According to PET-OMat-S+D3(BJ) (machine-learned potential), In8PAs7 (space group R3) has a heat of formation of -0.1 eV/atom. According to PBE, TiSiO₄ (space group Cmmm) (remark: doubtful: it includes the strain energy of another functional's geometry) has a heat of formation of -2.7 eV/atom. According to PBE, Sr₂HfTiO₆ (space group Pmm2) (remark: doubtful: it includes the strain energy of another functional's geometry) has a heat of formation of -3.3 eV/atom. According to r2SCAN, Al4As3Sb (space group Amm2) (remark: doubtful: it includes the strain energy of another functional's geometry) has a heat of formation of -0.5 eV/atom. At the vdW-DF-C09 level, SnGeSe4 (space group P-3m1) shows a heat of formation of -0.3 eV/atom. At the PBE+U level, Rb₂InMnF₆ (space group P3̄m1) shows a heat of formation of -2.7 eV/atom. At the LDA level, Sc₂YAlO₆ (space group P6̄m2) (remark: doubtful: it includes the strain energy of another functional's geometry) shows a heat of formation of -3.6 eV/atom. According to PBEsol, Ga₂AlN₂As (space group P3m1) has a heat of formation of -0.4 eV/atom. At the LAK level, ordered InSb₀.₂As₀.₈ (space group Cm) (remark: doubtful: it includes the strain energy of another functional's geometry) shows a heat of formation of -0.4 eV/atom. At the RPBE level, KLuHf₂O₆ (space group Pmm2) (remark: doubtful: it includes the strain energy of another functional's geometry) shows a heat of formation of -2.9 eV/atom. According to PBE+D3(BJ), TiMoS₂Se₂ (space group P3m1) has a heat of formation of -1.0 eV/atom. At the LAK level, ScAlSiO (space group R3̄m) (remark: doubtful: it includes the strain energy of another functional's geometry) shows a heat of formation of -1.5 eV/atom.